{"formula": "zinc-blende CdS", "sg": "F4̄3m, no. 216", "case": "neutral V_S center, sulfur-rich, 32 atoms/cell", "xc": "SevenNet-l3i5 (machine-learned potential)", "formation enthalpy [eV]": 2.93}